Task: estimate the DFT-r2SCAN result for Sr2CdTeO6 (Fm-3m) (remark: doubtful).
Answer: orientationally averaged effective hole mass (harmonic average) 1.292 m0

Task: estimate the SG4 result for rhombohedral Ba2AsI (#166) (remark: doubtful).
Answer: orientationally averaged effective hole mass (harmonic average) 1.110 m0

Task: estimate the DFT-PBEsol result for trigonal CsKSeS (#156) (remark: doubtful).
Answer: orientationally averaged effective hole mass (harmonic average) 1.815 m0

Task: estimate the DFT (LDA) result for trigonal CaMg2Sb2 (#164) (biaxially strained by +2% in the (0001) plane).
Answer: orientationally averaged effective hole mass (harmonic average) 0.190 m0

Q: What does DFT (LDA) give for tetragonal Na2InGaS4 (#121)?
A: The orientationally averaged effective hole mass (harmonic average) is 1.281 m0, the polycrystalline shear modulus in the Voigt-Reuss-Hill approximation is 8.18 GPa, the VRH Young's modulus is 23.18 GPa, the elastic stiffness c11 is 52.82 GPa and the elastic stiffness c12 is 49.01 GPa.

Task: estimate the DFT-PBEsol result for rhombohedral KSbTe2 (#166) (remark: doubtful).
Answer: orientationally averaged effective hole mass (harmonic average) 1.051 m0

Task: estimate the DFT-r2SCAN result for monoclinic SnPb3S3Se (#8) (remark: doubtful).
Answer: orientationally averaged effective hole mass (harmonic average) 0.131 m0

Task: estimate the DFT-PBEsol result for trigonal Hf2TiSnC4 (#156) (remark: doubtful: two programs disagree under PBEsol).
Answer: orientationally averaged effective hole mass (harmonic average) 1.574 m0

Task: estimate the SCAN+rVV10 result for monoclinic Tl2SnZn2Te4 (#12).
Answer: orientationally averaged effective hole mass (harmonic average) 0.322 m0

Q: What does N12 give for Ba2Al3GaTe8 (P-42m)?
A: The orientationally averaged effective hole mass (harmonic average) is 0.325 m0, the maximum zone-centre vibrational frequency of the computational cell is 349.5 cm-1 and the energy relative to the composition-weighted average of BaAl2Te4 and BaGa2Te4 in their P4/nbm forms is 1.884 meV atom⁻¹.

Task: estimate the LAK result for rhombohedral Sc3In3AlN7 (#160).
Answer: orientationally averaged effective hole mass (harmonic average) 0.564 m0

Q: What does r2SCAN+rVV10 give for rhombohedral Sn2Ge3SeTe4 (#160)?
A: The orientationally averaged effective hole mass (harmonic average) is 0.364 m0.